Relaxed structures from a DFT study of the etch step (*N)2(*NH)SiF + HF(g) + H2O(g) → (*N)2SiF2···*NH2 + H2O(g) (HF adding across the Si-N back bond (to *NH), with H2O as the proton's relay; biaxially strained by -4%) on β-Si3N4(0001) with 6.0 NH2 and 6.0 NH per nm²

They can include metastable forms, forms that only their symmetry keeps from distorting, and reference structures, such as a clean host or a free molecule. Many lattices were held, and may come from another functional. Learned potentials proposed many of the starting structures, and made any amorphous part.

A slab (2 F, 46 H, 68 N, 1 O and 45 Si atoms), relaxed in r2SCAN+rVV10 with the first 60 atoms held:
162
Lattice="12.6318 0 0 -6.3159 10.9395 0 0 0 25" pbc="T T F"
H 10.47 0.937 6
H 6.585 1.306 6
H 1.892 1.403 6
H 4.155 4.584 6
H 0.269 4.953 6
H 8.208 5.05 6
H -2.161 8.23 6
H 6.585 8.599 6
H 1.893 8.696 6
H 4.364 1.791 6.36
H -0.631 2.618 6.36
H 8.898 2.885 6.359
H -1.951 5.438 6.36
H 5.685 6.264 6.36
H 2.582 6.531 6.359
H 4.364 9.084 6.36
H -0.631 9.911 6.36
H -3.734 10.178 6.359
N 8.421 0 7.197
Si 10.067 0.204 7.197
Si 7.422 1.323 7.197
Si 1.459 2.119 7.197
N -0.195 2.296 7.197
N 4.425 2.329 7.197
N 8.402 2.667 7.197
N 2.105 3.647 7.197
Si 3.751 3.85 7.197
Si 1.106 4.97 7.197
Si 7.775 5.766 7.197
N 6.121 5.943 7.197
N -1.891 5.976 7.197
N 2.086 6.314 7.197
N -4.211 7.293 7.197
Si -2.565 7.497 7.197
Si 7.422 8.616 7.197
Si 1.459 9.412 7.197
N -0.195 9.589 7.197
N 4.425 9.622 7.197
N -4.229 9.96 7.197
N 4.211 0 8.649
N 10.545 0.979 8.649
N 1.891 1.317 8.649
N 6.511 1.35 8.649
Si 4.857 1.527 8.649
Si -1.106 2.323 8.649
Si 8.881 3.443 8.649
N -2.105 3.647 8.649
N 4.229 4.626 8.649
N 0.195 4.997 8.649
N 8.207 4.964 8.649
Si -1.459 5.174 8.649
Si 5.21 5.97 8.649
Si 2.565 7.089 8.649
N 4.211 7.293 8.649
N -2.086 8.272 8.649
N 1.891 8.61 8.649
N 6.511 8.643 8.649
Si 4.857 8.82 8.649
Si -1.106 9.616 8.649
Si -3.751 10.735 8.649
N 8.421 0.003 10.145
Si 10.091 0.219 10.135
Si 7.399 1.34 10.134
Si 1.462 2.098 10.12
N -0.223 2.281 10.121
N 4.452 2.313 10.118
N 8.413 2.699 10.119
N 2.104 3.651 10.138
Si 3.774 3.868 10.134
Si 1.08 4.988 10.135
Si 7.773 5.735 10.135
N 6.089 5.926 10.118
N -1.864 5.956 10.118
N 2.085 6.352 10.12
N 8.423 7.288 10.138
Si -2.542 7.511 10.132
Si 7.395 8.621 10.135
Si 1.458 9.388 10.133
N -0.227 9.579 10.119
N 4.451 9.605 10.117
N -4.227 9.989 10.123
N 10.542 0.945 11.624
N 1.891 1.35 11.6
N 6.546 1.374 11.624
Si 4.863 1.56 11.604
Si -1.079 2.299 11.611
Si 8.863 3.432 11.607
N 4.217 4.595 11.621
N 0.228 5.011 11.624
N 8.177 4.977 11.623
Si -1.452 5.205 11.605
Si 5.223 5.957 11.603
Si 2.53 7.088 11.607
N -2.097 8.242 11.62
N 1.859 8.64 11.623
N 6.54 8.628 11.616
Si 4.865 8.847 11.602
Si -1.085 9.599 11.608
Si -3.775 10.72 11.607
N 4.213 0.005 11.701
N -2.095 3.646 11.706
N 4.201 7.297 11.69
N 4.422 2.363 13.035
N 8.398 2.667 13.047
N 6.114 5.92 13.042
N -1.882 6.008 13.037
N 2.045 6.337 13.048
N -0.177 9.593 13.043
N 4.449 9.647 13.037
N -4.285 9.956 13.032
Si 10.103 0.252 13.144
Si 7.377 1.328 13.135
Si 1.504 2.123 13.066
N -0.166 2.257 13.053
Si 3.782 3.921 13.149
Si 1.038 4.991 13.148
Si 7.786 5.713 13.134
Si -2.573 7.547 13.129
Si 1.498 9.369 13.144
Si 7.336 8.611 13.156
N 8.428 0.006 13.327
N 2.104 3.672 13.311
N 8.398 7.289 13.297
H 9.167 2.651 13.717
H -0.544 2.924 13.726
H -2.211 5.339 13.728
H 2.797 6.354 13.735
H 5.74 6.586 13.717
H 4.123 8.984 13.736
H -0.541 10.28 13.702
H 4.216 1.707 13.778
H -3.958 10.411 13.871
F 2.004 1.302 14.367
N 10.504 1.133 14.579
N 6.404 1.258 14.575
N 4.165 4.776 14.595
N 0.086 4.863 14.583
N 8.266 4.928 14.617
N -2.055 8.229 14.649
H -1.092 8.548 14.642
N 6.412 8.514 14.599
N 2.048 8.589 14.583
H 7.928 3.979 14.713
H 11.471 1.255 14.837
H 5.883 2.081 14.844
H 5.117 4.974 14.855
H -0.505 5.617 14.898
H 1.693 7.687 14.857
H 5.828 9.283 14.886
H -2.637 8.974 15.015
H 6.936 0.908 15.363
H 9.943 0.862 15.376
H 0.594 4.458 15.36
H 3.604 4.498 15.39
H 7.887 5.495 15.379
H 6.909 8.102 15.385
H 2.146 9.211 15.375
H -2.261 6.977 15.807
H -2.799 5.518 15.875
O -2.497 6.241 16.457
H -3.838 6.725 16.82
F 7.835 6.989 16.886

A slab (1 F, 43 H, 68 N and 45 Si atoms), relaxed in r2SCAN+rVV10 with the first 60 atoms held:
157
Lattice="12.6318 0 0 -6.3159 10.9395 0 0 0 25" pbc="T T F"
H 10.47 0.937 6
H 6.585 1.306 6
H 1.892 1.403 6
H 4.155 4.584 6
H 0.269 4.953 6
H 8.208 5.05 6
H -2.161 8.23 6
H 6.585 8.599 6
H 1.893 8.696 6
H 4.364 1.791 6.36
H -0.631 2.618 6.36
H 8.898 2.885 6.359
H -1.951 5.438 6.36
H 5.685 6.264 6.36
H 2.582 6.531 6.359
H 4.364 9.084 6.36
H -0.631 9.911 6.36
H -3.734 10.178 6.359
N 8.421 0 7.197
Si 10.067 0.204 7.197
Si 7.422 1.323 7.197
Si 1.459 2.119 7.197
N -0.195 2.296 7.197
N 4.425 2.329 7.197
N 8.402 2.667 7.197
N 2.105 3.647 7.197
Si 3.751 3.85 7.197
Si 1.106 4.97 7.197
Si 7.775 5.766 7.197
N 6.121 5.943 7.197
N -1.891 5.976 7.197
N 2.086 6.314 7.197
N -4.211 7.293 7.197
Si -2.565 7.497 7.197
Si 7.422 8.616 7.197
Si 1.459 9.412 7.197
N -0.195 9.589 7.197
N 4.425 9.622 7.197
N -4.229 9.96 7.197
N 4.211 0 8.649
N 10.545 0.979 8.649
N 1.891 1.317 8.649
N 6.511 1.35 8.649
Si 4.857 1.527 8.649
Si -1.106 2.323 8.649
Si 8.881 3.443 8.649
N -2.105 3.647 8.649
N 4.229 4.626 8.649
N 0.195 4.997 8.649
N 8.207 4.964 8.649
Si -1.459 5.174 8.649
Si 5.21 5.97 8.649
Si 2.565 7.089 8.649
N 4.211 7.293 8.649
N -2.086 8.272 8.649
N 1.891 8.61 8.649
N 6.511 8.643 8.649
Si 4.857 8.82 8.649
Si -1.106 9.616 8.649
Si -3.751 10.735 8.649
N 8.421 0.002 10.145
Si 10.091 0.218 10.135
Si 7.399 1.339 10.134
Si 1.461 2.1 10.119
N -0.225 2.281 10.122
N 4.451 2.312 10.119
N 8.41 2.7 10.121
N 2.105 3.652 10.135
Si 3.775 3.867 10.133
Si 1.081 4.988 10.133
Si 7.776 5.737 10.133
N 6.09 5.924 10.119
N -1.863 5.956 10.117
N 2.089 6.351 10.12
N -4.209 7.291 10.135
Si -2.541 7.512 10.137
Si 7.397 8.623 10.132
Si 1.458 9.387 10.134
N -0.228 9.578 10.121
N 4.45 9.602 10.118
N -4.23 9.992 10.12
N 10.541 0.943 11.625
N 1.891 1.355 11.598
N 6.543 1.364 11.623
Si 4.861 1.556 11.604
Si -1.081 2.299 11.613
Si 8.859 3.436 11.609
N 4.218 4.593 11.623
N 0.229 5.005 11.62
N 8.186 4.987 11.62
Si -1.453 5.203 11.604
Si 5.233 5.949 11.608
Si 2.538 7.085 11.606
N -2.101 8.241 11.626
N 1.866 8.638 11.621
N 6.541 8.635 11.614
Si 4.864 8.845 11.603
Si -1.09 9.594 11.609
Si -3.779 10.725 11.603
N 4.209 0.002 11.707
N -2.098 3.643 11.707
N 4.211 7.29 11.699
N 4.425 2.36 13.037
N 8.374 2.674 13.046
N 6.133 5.9 13.046
N -1.87 6.009 13.029
N 2.051 6.331 13.045
N -0.18 9.576 13.043
N 4.443 9.642 13.04
N -4.304 9.977 13.03
Si 10.098 0.25 13.143
Si 7.371 1.324 13.135
Si 1.502 2.114 13.073
N -0.169 2.255 13.057
Si 3.777 3.915 13.145
Si 1.037 4.989 13.142
Si 7.81 5.717 13.139
Si 7.351 8.613 13.139
Si 1.493 9.365 13.14
Si -2.547 7.548 13.156
N 8.423 0.002 13.328
N 2.101 3.668 13.317
N 8.411 7.298 13.307
H 9.126 2.693 13.732
H -0.546 2.926 13.727
H -2.207 5.351 13.729
H 2.802 6.348 13.733
H 5.749 6.556 13.726
H 4.097 8.98 13.731
H -0.559 10.242 13.713
H 4.208 1.701 13.773
H -3.771 10.265 13.837
F 2.005 1.299 14.374
N 10.504 1.122 14.584
N 6.399 1.247 14.578
N 4.173 4.771 14.593
N 0.082 4.884 14.579
N 8.381 4.95 14.578
N 6.403 8.515 14.584
N 2.041 8.582 14.585
N -2.089 8.235 14.662
H 11.475 1.245 14.828
H 5.137 4.935 14.838
H -0.524 5.646 14.846
H 1.662 7.681 14.833
H -1.169 8.622 14.797
H 5.88 2.07 14.85
H 8.035 4.051 14.872
H 5.834 9.302 14.855
H -2.784 8.692 15.232
H 9.962 0.812 15.381
H 6.928 0.885 15.362
H 0.596 4.516 15.37
H 3.622 4.474 15.388
H 8.521 5.586 15.351
H 6.931 8.151 15.367
H 2.059 9.208 15.38

A slab (2 F, 46 H, 68 N, 1 O and 45 Si atoms), relaxed in r2SCAN+rVV10 with the first 60 atoms held:
162
Lattice="12.6318 0 0 -6.3159 10.9395 0 0 0 25" pbc="T T F"
H 10.47 0.937 6
H 6.585 1.306 6
H 1.892 1.403 6
H 4.155 4.584 6
H 0.269 4.953 6
H 8.208 5.05 6
H -2.161 8.23 6
H 6.585 8.599 6
H 1.893 8.696 6
H 4.364 1.791 6.36
H -0.631 2.618 6.36
H 8.898 2.885 6.359
H -1.951 5.438 6.36
H 5.685 6.264 6.36
H 2.582 6.531 6.359
H 4.364 9.084 6.36
H -0.631 9.911 6.36
H -3.734 10.178 6.359
N 8.421 0 7.197
Si 10.067 0.204 7.197
Si 7.422 1.323 7.197
Si 1.459 2.119 7.197
N -0.195 2.296 7.197
N 4.425 2.329 7.197
N 8.402 2.667 7.197
N 2.105 3.647 7.197
Si 3.751 3.85 7.197
Si 1.106 4.97 7.197
Si 7.775 5.766 7.197
N 6.121 5.943 7.197
N -1.891 5.976 7.197
N 2.086 6.314 7.197
N -4.211 7.293 7.197
Si -2.565 7.497 7.197
Si 7.422 8.616 7.197
Si 1.459 9.412 7.197
N -0.195 9.589 7.197
N 4.425 9.622 7.197
N -4.229 9.96 7.197
N 4.211 0 8.649
N 10.545 0.979 8.649
N 1.891 1.317 8.649
N 6.511 1.35 8.649
Si 4.857 1.527 8.649
Si -1.106 2.323 8.649
Si 8.881 3.443 8.649
N -2.105 3.647 8.649
N 4.229 4.626 8.649
N 0.195 4.997 8.649
N 8.207 4.964 8.649
Si -1.459 5.174 8.649
Si 5.21 5.97 8.649
Si 2.565 7.089 8.649
N 4.211 7.293 8.649
N -2.086 8.272 8.649
N 1.891 8.61 8.649
N 6.511 8.643 8.649
Si 4.857 8.82 8.649
Si -1.106 9.616 8.649
Si -3.751 10.735 8.649
N 8.42 0.004 10.141
Si 10.088 0.215 10.119
Si 7.395 1.34 10.134
Si 1.463 2.099 10.12
N -0.221 2.281 10.116
N 4.451 2.306 10.123
N 8.405 2.7 10.121
N 2.104 3.651 10.134
Si 3.775 3.864 10.134
Si 1.079 4.988 10.141
Si 7.774 5.732 10.142
N 6.089 5.925 10.117
N -1.86 5.958 10.119
N 2.088 6.35 10.116
N 8.421 7.287 10.135
Si -2.544 7.508 10.135
Si 7.4 8.623 10.133
Si 1.458 9.388 10.134
N -0.229 9.579 10.125
N 4.452 9.604 10.118
N -4.228 9.993 10.122
N 10.553 0.942 11.606
N 1.86 1.349 11.609
N 6.545 1.359 11.628
Si 4.86 1.55 11.612
Si -1.081 2.311 11.599
Si 8.855 3.441 11.606
N 4.219 4.586 11.623
N 0.235 5.019 11.637
N 8.167 4.983 11.636
Si -1.447 5.199 11.602
Si 5.228 5.946 11.603
Si 2.543 7.092 11.594
N -2.102 8.229 11.631
N 1.876 8.646 11.62
N 6.547 8.648 11.617
Si 4.873 8.842 11.599
Si -1.099 9.592 11.606
Si -3.796 10.725 11.615
N -2.101 3.645 11.66
N 4.214 7.295 11.678
N -2.12 10.938 11.709
N 4.413 2.352 13.047
N 8.427 2.63 13.037
N 6.109 5.91 13.044
N -1.917 5.966 13.039
N 2.076 6.351 13.037
N -0.183 9.56 13.034
N -4.307 9.976 13.048
Si 10.066 0.219 13.066
Si 7.39 1.313 13.135
Si 1.469 2.123 13.081
N -0.204 2.27 13.065
Si 3.767 3.916 13.149
Si -2.559 7.518 13.14
Si 7.348 8.609 13.149
N 4.459 9.639 13.05
Si 1.063 5.017 13.173
Si 7.779 5.72 13.17
Si 1.478 9.331 13.157
N 2.09 3.665 13.29
N 8.41 7.295 13.291
N 2.104 10.914 13.295
H -0.666 2.876 13.749
H 2.826 6.368 13.724
H 5.72 6.561 13.723
H 4.064 8.977 13.718
H 4.108 1.703 13.761
H 9.024 2.927 13.808
H -2.038 5.28 13.782
H -0.78 9.701 13.839
H -3.701 10.173 13.834
F 1.961 1.303 14.378
N 10.608 0.972 14.636
N 4.142 4.768 14.594
N -2.092 8.353 14.604
N 6.405 8.458 14.585
N 2.02 8.603 14.617
N 6.558 1.388 14.672
N 8.05 4.963 14.688
N 0.281 5.164 14.691
H 11.587 0.748 14.805
H 10.542 2.069 14.757
H 5.978 2.214 14.775
H 7.528 4.104 14.805
H -0.303 5.989 14.759
H 5.957 0.591 14.862
F 10.552 3.458 14.894
H 5.079 4.988 14.887
H 1.742 7.674 14.893
H 5.795 9.183 14.92
H 8.992 4.767 15.018
H -1.162 8.172 14.962
H -0.271 4.397 15.066
H 6.879 7.974 15.336
H -2.765 8.169 15.341
H 10.008 0.58 15.383
H 3.512 4.584 15.364
H 2.061 9.25 15.4
H 7.804 0.805 15.884
O 8.467 0.3 16.428
H 8.406 0.662 17.317

A slab (1 F, 43 H, 68 N and 45 Si atoms), relaxed in r2SCAN+rVV10 with the first 60 atoms held:
157
Lattice="12.6318 0 0 -6.3159 10.9395 0 0 0 25" pbc="T T F"
H 10.47 0.937 6
H 6.585 1.306 6
H 1.892 1.403 6
H 4.155 4.584 6
H 0.269 4.953 6
H 8.208 5.05 6
H -2.161 8.23 6
H 6.585 8.599 6
H 1.893 8.696 6
H 4.364 1.791 6.36
H -0.631 2.618 6.36
H 8.898 2.885 6.359
H -1.951 5.438 6.36
H 5.685 6.264 6.36
H 2.582 6.531 6.359
H 4.364 9.084 6.36
H -0.631 9.911 6.36
H -3.734 10.178 6.359
N 8.421 0 7.197
Si 10.067 0.204 7.197
Si 7.422 1.323 7.197
Si 1.459 2.119 7.197
N -0.195 2.296 7.197
N 4.425 2.329 7.197
N 8.402 2.667 7.197
N 2.105 3.647 7.197
Si 3.751 3.85 7.197
Si 1.106 4.97 7.197
Si 7.775 5.766 7.197
N 6.121 5.943 7.197
N -1.891 5.976 7.197
N 2.086 6.314 7.197
N -4.211 7.293 7.197
Si -2.565 7.497 7.197
Si 7.422 8.616 7.197
Si 1.459 9.412 7.197
N -0.195 9.589 7.197
N 4.425 9.622 7.197
N -4.229 9.96 7.197
N 4.211 0 8.649
N 10.545 0.979 8.649
N 1.891 1.317 8.649
N 6.511 1.35 8.649
Si 4.857 1.527 8.649
Si -1.106 2.323 8.649
Si 8.881 3.443 8.649
N -2.105 3.647 8.649
N 4.229 4.626 8.649
N 0.195 4.997 8.649
N 8.207 4.964 8.649
Si -1.459 5.174 8.649
Si 5.21 5.97 8.649
Si 2.565 7.089 8.649
N 4.211 7.293 8.649
N -2.086 8.272 8.649
N 1.891 8.61 8.649
N 6.511 8.643 8.649
Si 4.857 8.82 8.649
Si -1.106 9.616 8.649
Si -3.751 10.735 8.649
N 8.421 0.002 10.145
Si 10.091 0.218 10.135
Si 7.398 1.339 10.134
Si 1.461 2.098 10.12
N -0.225 2.283 10.122
N 4.452 2.311 10.119
N 8.409 2.701 10.12
N 2.105 3.651 10.138
Si 3.775 3.866 10.134
Si 1.081 4.987 10.133
Si 7.775 5.737 10.134
N 6.089 5.925 10.12
N -1.864 5.956 10.119
N 2.089 6.35 10.119
N 8.421 7.291 10.14
Si -2.543 7.51 10.133
Si 7.397 8.626 10.133
Si 1.459 9.387 10.134
N -0.226 9.578 10.118
N 4.45 9.602 10.118
N -4.229 9.992 10.118
N 10.54 0.944 11.625
N 1.883 1.348 11.598
N 6.542 1.365 11.623
Si 4.86 1.552 11.603
Si -1.081 2.3 11.613
Si 8.859 3.435 11.608
N 4.223 4.589 11.625
N 0.227 5.01 11.621
N 8.185 4.987 11.622
Si -1.454 5.206 11.609
Si 5.232 5.949 11.609
Si 2.537 7.084 11.607
N -2.098 8.241 11.619
N 1.866 8.637 11.621
N 6.542 8.641 11.618
Si 4.863 8.845 11.604
Si -1.087 9.596 11.605
Si -3.78 10.721 11.606
N 4.208 -0.001 11.7
N -2.098 3.645 11.709
N 4.209 7.29 11.699
N 4.421 2.351 13.038
N 8.379 2.668 13.043
N 6.132 5.911 13.047
N -1.876 6.009 13.041
N 2.052 6.327 13.046
N -0.182 9.564 13.039
N 4.437 9.642 13.039
N -4.288 9.974 13.035
Si 10.094 0.25 13.14
Si 7.367 1.323 13.137
Si 1.5 2.102 13.078
N -0.17 2.255 13.056
Si 3.778 3.907 13.145
Si 1.041 4.982 13.14
Si 7.807 5.72 13.138
Si -2.544 7.56 13.141
Si 7.355 8.619 13.142
Si 1.489 9.363 13.141
N 8.419 0 13.329
N 2.102 3.66 13.313
N 8.416 7.298 13.324
H 9.139 2.672 13.722
H -0.544 2.927 13.726
H -2.25 5.35 13.722
H 2.807 6.337 13.729
H 5.754 6.577 13.721
H 4.087 8.98 13.728
H -0.589 10.188 13.732
H 4.191 1.688 13.769
H -3.63 10.106 13.796
F 1.996 1.296 14.38
N 10.502 1.123 14.581
N 6.404 1.258 14.582
N 4.172 4.767 14.591
N 0.088 4.868 14.579
N 8.371 4.934 14.576
N -2.133 8.427 14.581
N 6.389 8.513 14.578
N 2.038 8.581 14.585
H 11.474 1.247 14.82
H 5.87 2.073 14.846
H 8.024 4.02 14.82
H 5.136 4.941 14.83
H -0.534 5.617 14.842
H 1.681 7.671 14.833
H -1.165 8.539 14.839
H 5.825 9.311 14.828
H 9.964 0.813 15.381
H 6.934 0.907 15.37
H 0.6 4.5 15.37
H 3.633 4.455 15.388
H 8.404 5.552 15.377
H -2.704 8.168 15.375
H 6.936 8.199 15.371
H 2.08 9.201 15.383

A slab (2 F, 46 H, 68 N, 1 O and 45 Si atoms), relaxed in r2SCAN+rVV10 with the first 60 atoms held:
162
Lattice="12.6318 0 0 -6.3159 10.9395 0 0 0 25" pbc="T T F"
H 10.47 0.937 6
H 6.585 1.306 6
H 1.892 1.403 6
H 4.155 4.584 6
H 0.269 4.953 6
H 8.208 5.05 6
H -2.161 8.23 6
H 6.585 8.599 6
H 1.893 8.696 6
H 4.364 1.791 6.36
H -0.631 2.618 6.36
H 8.898 2.885 6.359
H -1.951 5.438 6.36
H 5.685 6.264 6.36
H 2.582 6.531 6.359
H 4.364 9.084 6.36
H -0.631 9.911 6.36
H -3.734 10.178 6.359
N 8.421 0 7.197
Si 10.067 0.204 7.197
Si 7.422 1.323 7.197
Si 1.459 2.119 7.197
N -0.195 2.296 7.197
N 4.425 2.329 7.197
N 8.402 2.667 7.197
N 2.105 3.647 7.197
Si 3.751 3.85 7.197
Si 1.106 4.97 7.197
Si 7.775 5.766 7.197
N 6.121 5.943 7.197
N -1.891 5.976 7.197
N 2.086 6.314 7.197
N -4.211 7.293 7.197
Si -2.565 7.497 7.197
Si 7.422 8.616 7.197
Si 1.459 9.412 7.197
N -0.195 9.589 7.197
N 4.425 9.622 7.197
N -4.229 9.96 7.197
N 4.211 0 8.649
N 10.545 0.979 8.649
N 1.891 1.317 8.649
N 6.511 1.35 8.649
Si 4.857 1.527 8.649
Si -1.106 2.323 8.649
Si 8.881 3.443 8.649
N -2.105 3.647 8.649
N 4.229 4.626 8.649
N 0.195 4.997 8.649
N 8.207 4.964 8.649
Si -1.459 5.174 8.649
Si 5.21 5.97 8.649
Si 2.565 7.089 8.649
N 4.211 7.293 8.649
N -2.086 8.272 8.649
N 1.891 8.61 8.649
N 6.511 8.643 8.649
Si 4.857 8.82 8.649
Si -1.106 9.616 8.649
Si -3.751 10.735 8.649
Si 10.094 0.214 10.137
Si 7.402 1.339 10.119
Si 1.461 2.098 10.122
N -0.225 2.278 10.12
N 4.449 2.314 10.114
N 8.412 2.698 10.117
N 2.107 3.651 10.14
Si 3.776 3.868 10.135
Si 1.084 4.989 10.133
Si 7.774 5.74 10.133
N 6.088 5.927 10.121
N -1.863 5.955 10.115
N 2.091 6.353 10.123
N -4.209 7.292 10.138
Si -2.539 7.512 10.141
Si 7.396 8.625 10.135
Si 1.459 9.383 10.139
N -0.223 9.58 10.118
N 4.45 9.597 10.123
N -4.234 9.992 10.118
N 8.422 0.002 10.154
N 4.203 0 11.65
N 10.545 0.932 11.633
N 1.873 1.347 11.606
N 6.535 1.389 11.604
Si 4.845 1.549 11.596
Si -1.084 2.295 11.608
Si 8.864 3.444 11.598
N 4.238 4.571 11.634
N 0.234 5.006 11.62
N 8.175 4.982 11.619
Si -1.447 5.199 11.598
Si 5.235 5.943 11.616
Si 2.538 7.089 11.612
N -2.084 8.229 11.631
N 1.857 8.641 11.636
N 6.55 8.656 11.626
Si 4.87 8.841 11.612
Si -1.094 9.598 11.6
Si -3.781 10.722 11.603
N -2.097 3.64 11.686
N 4.213 7.286 11.697
N 8.398 2.67 13.041
N -1.873 5.979 13.03
N 2.069 6.316 13.046
N -0.184 9.667 13.023
N -4.246 9.97 13.046
Si 7.416 1.309 13.054
Si 1.479 2.105 13.082
N -0.188 2.268 13.056
N 4.41 2.313 13.054
Si 1.046 4.98 13.142
Si 7.815 5.727 13.139
N 6.136 5.909 13.055
Si 7.377 8.628 13.149
N 4.433 9.625 13.053
Si 10.112 0.238 13.155
Si 3.78 3.885 13.15
Si -2.531 7.526 13.165
Si 1.466 9.364 13.16
N 8.428 0 13.341
N 2.104 3.653 13.312
N -4.21 7.301 13.284
H 9.177 2.638 13.699
H -0.553 2.953 13.719
H -2.237 5.319 13.713
H 2.825 6.32 13.729
H 5.774 6.589 13.723
H 4.078 8.97 13.747
H 4.092 1.643 13.754
H -0.742 9.992 13.812
H -3.726 10.297 13.853
F 1.938 1.294 14.389
N 10.498 1.118 14.596
N 6.47 1.503 14.603
N 4.188 4.735 14.594
N 0.093 4.866 14.579
N 8.4 4.97 14.574
N 6.424 8.519 14.589
N 1.969 8.581 14.611
H 6.107 2.453 14.669
N -1.991 8.119 14.68
H 5.607 0.844 14.782
H 11.468 1.27 14.828
H 5.138 4.983 14.817
H -0.543 5.601 14.846
H 1.646 7.638 14.767
H -0.982 8.113 14.783
H 5.847 9.304 14.848
H 8.146 4.046 14.874
H -2.302 9.029 15.01
F -1.754 10.927 15.125
H 8.594 5.603 15.338
H 9.99 0.749 15.393
H 7.098 1.306 15.387
H 3.659 4.439 15.404
H 0.611 4.507 15.37
H 6.991 8.217 15.374
H 1.74 9.163 15.415
H -0.592 10.48 16.228
O 0.293 10.39 16.664
H 0.11 10.126 17.569

A slab (2 F, 46 H, 68 N, 1 O and 45 Si atoms), relaxed in r2SCAN+rVV10 with the first 60 atoms held:
162
Lattice="12.6318 0 0 -6.3159 10.9395 0 0 0 25" pbc="T T F"
H 10.47 0.937 6
H 6.585 1.306 6
H 1.892 1.403 6
H 4.155 4.584 6
H 0.269 4.953 6
H 8.208 5.05 6
H -2.161 8.23 6
H 6.585 8.599 6
H 1.893 8.696 6
H 4.364 1.791 6.36
H -0.631 2.618 6.36
H 8.898 2.885 6.359
H -1.951 5.438 6.36
H 5.685 6.264 6.36
H 2.582 6.531 6.359
H 4.364 9.084 6.36
H -0.631 9.911 6.36
H -3.734 10.178 6.359
N 8.421 0 7.197
Si 10.067 0.204 7.197
Si 7.422 1.323 7.197
Si 1.459 2.119 7.197
N -0.195 2.296 7.197
N 4.425 2.329 7.197
N 8.402 2.667 7.197
N 2.105 3.647 7.197
Si 3.751 3.85 7.197
Si 1.106 4.97 7.197
Si 7.775 5.766 7.197
N 6.121 5.943 7.197
N -1.891 5.976 7.197
N 2.086 6.314 7.197
N -4.211 7.293 7.197
Si -2.565 7.497 7.197
Si 7.422 8.616 7.197
Si 1.459 9.412 7.197
N -0.195 9.589 7.197
N 4.425 9.622 7.197
N -4.229 9.96 7.197
N 4.211 0 8.649
N 10.545 0.979 8.649
N 1.891 1.317 8.649
N 6.511 1.35 8.649
Si 4.857 1.527 8.649
Si -1.106 2.323 8.649
Si 8.881 3.443 8.649
N -2.105 3.647 8.649
N 4.229 4.626 8.649
N 0.195 4.997 8.649
N 8.207 4.964 8.649
Si -1.459 5.174 8.649
Si 5.21 5.97 8.649
Si 2.565 7.089 8.649
N 4.211 7.293 8.649
N -2.086 8.272 8.649
N 1.891 8.61 8.649
N 6.511 8.643 8.649
Si 4.857 8.82 8.649
Si -1.106 9.616 8.649
Si -3.751 10.735 8.649
N 8.424 0.001 10.146
Si 10.091 0.216 10.123
Si 7.396 1.338 10.136
Si 1.461 2.098 10.12
N -0.226 2.285 10.123
N 4.446 2.309 10.117
N 8.413 2.698 10.125
N 2.103 3.65 10.135
Si 3.773 3.865 10.133
Si 1.081 4.987 10.133
Si 7.777 5.735 10.139
N 6.09 5.92 10.119
N -1.863 5.957 10.118
N 2.087 6.35 10.12
N 8.42 7.29 10.133
Si -2.545 7.511 10.133
Si 7.398 8.625 10.131
Si 1.457 9.385 10.136
N -0.227 9.579 10.12
N 4.451 9.602 10.119
N -4.234 9.995 10.119
N 10.554 0.948 11.615
N 1.869 1.347 11.603
N 6.537 1.349 11.618
Si 4.856 1.549 11.602
Si -1.076 2.315 11.615
Si 8.857 3.437 11.615
N 4.212 4.589 11.622
N 0.228 5.009 11.622
N 8.191 4.99 11.628
Si -1.454 5.213 11.609
Si 5.234 5.939 11.608
Si 2.537 7.084 11.607
N -2.104 8.244 11.615
N 1.864 8.635 11.625
N 6.541 8.639 11.614
Si 4.867 8.831 11.597
Si -1.092 9.597 11.606
Si -3.789 10.72 11.611
N -2.098 3.651 11.715
N 4.21 7.283 11.693
N -2.116 10.937 11.7
N 4.413 2.35 13.03
N 8.37 2.652 13.033
N 6.132 5.889 13.042
N -1.862 6.02 13.043
N -0.197 9.55 13.046
N 4.431 9.628 13.034
N -4.311 9.98 13.041
Si 10.043 0.208 13.061
Si 7.342 1.323 13.148
Si 1.502 2.111 13.081
N -0.183 2.273 13.08
Si 3.779 3.906 13.146
Si 1.044 4.996 13.141
N 2.052 6.341 13.055
Si -2.547 7.564 13.141
Si 7.353 8.607 13.139
Si 7.806 5.709 13.159
Si 1.47 9.345 13.152
N 2.099 3.669 13.306
N 8.415 7.294 13.302
N 2.085 10.934 13.301
H -0.494 3.027 13.701
H -2.244 5.36 13.718
H 2.806 6.35 13.74
H 5.738 6.527 13.733
H 4.038 8.965 13.704
H -0.595 10.181 13.739
H 4.266 1.697 13.789
H -3.654 10.114 13.803
H 8.914 2.873 13.861
F 1.975 1.302 14.387
N 10.638 0.915 14.63
N 6.377 1.217 14.576
H 11.628 1.154 14.552
N 4.177 4.76 14.594
N 0.087 4.861 14.575
N 8.361 4.997 14.613
N -2.157 8.425 14.586
N 6.386 8.471 14.568
N 2.052 8.622 14.606
H 5.146 4.893 14.844
H -0.537 5.608 14.839
H 5.924 2.067 14.883
H 1.716 7.716 14.89
H -1.201 8.561 14.873
H 5.801 9.238 14.856
H 8.262 4.074 15.016
H 10.051 1.743 15.076
H 10.496 0.18 15.329
H 6.931 0.839 15.341
H 8.686 5.656 15.305
H 3.63 4.445 15.386
H 0.621 4.521 15.365
H 6.901 8.09 15.352
H -2.761 8.212 15.368
H 2.063 9.287 15.377
F 9.132 2.505 15.792
H 8.74 1.134 16.442
O 8.593 0.168 16.662
H 8.494 0.134 17.617
